Simulation summary

When Ba$_3$Ta$_2$O$_8$ in R$\bar{3}$m is calculated with r²SCAN (remark: has imaginary modes), the optical permittivity ε$_{opt}$ is 3.46, the refr. index is 1.86, the birefringence magnitude is 0.031, the below-bandgap Fresnel reflectance is 0.090, the electronic polarizability is 24.4 Å³ per formula unit and the highest polar LO phonon frequency is 885 cm⁻¹.
We ran r2SCAN and r2SCAN+rVV10 on ScSbSe$_3$ in P2$_1$/m and found that its optical permittivity ε$_{opt}$ is 9.57, its ionic part of the relative permittivity is 9.48, its refr. index is 3.09, its birefringence magnitude is 0.744, its below-bandgap Fresnel reflectance is 0.262 and its electronic polarizability is 23.3 Å³ per formula unit.